Formula & Symmetry & Theory & Result \\
\hline
Ba3BAsO3 & P63/mmc, #194 & HSE06@PBE & calculated smallest direct gap 2.529 eV \\
Ir3NiSi8 & Pmmm & DFT-PBEsol & density 8.107 g/cm³; mean distance to the nearest neighbour 2.393 Å; lattice constant a 3.953 Å; lattice constant b 5.642 Å; lattice constant c 7.897 Å; mean distance from the Ir site to its 8 nearest neighbours 2.452 Å \\